Calculated properties

formula & symmetry & case & functional & remark & result \\
\hline
ordered Ga₀.₈Al₀.₂As & Imm2, #44 & -2.25% axial strain along [100] at fixed cross-section & GFN1-xTB (tight binding) & - & strain energy 3.865 meV/atom; σ (uniaxial, tension positive) -2.450 GPa \\
CaBi₂SnO₆ & R3̄, #148 & -1.5% (0001) biaxial strain & GGA-PBE & doubtful & orientationally averaged effective hole mass (harmonic average) 4.944 mₑ \\